Formula, System, Method, Remark, Result
amorphous Ga-Zn oxide (Ga:Zn = 1:1), "O atom (neighbours Ga at 1.81 Å (which has 4 O), Ga at 1.83 Å (4 O), Zn at 2.04 Å (4 O); 2.28 Å from the defect) at an O vacancy (charge +2; the missing O was bonded to 1 Ga and 3 Zn; nearest metals Zn at 2.0 Å, Zn at 2.3 Å, Zn at 2.5 Å, Ga at 3.2 Å and Ga at 3.2 Å)", r2SCAN ΔSCF, "not checked against measurements; a learned potential made the glass; includes a lasting rearrangement of the glass; without the cell's charged background, about 0.2 eV higher per unit of positive charge", core-level O 1s binding-energy shift (relative to its element's mean in the defect-free film) 0.71 eV
amorphous oxide with a metal composition of In:Ga:Zn = 1:3:6, "O atom (bonded to 1 Ga and 2 Zn; to 1 Ga and 3 Zn without the defect; 2.85 Å from the defect) at interstitial H (charge +1; as a hydroxyl; nearest metals Ga at 2.4 Å, Zn at 2.6 Å, Zn at 2.7 Å, Zn at 2.8 Å and Ga at 3.2 Å)", HSE06 on r2SCAN geometries, such values missed their lab check; a learned potential made the glass, quadrupole coupling C_Q of ¹⁷O 4.97 MHz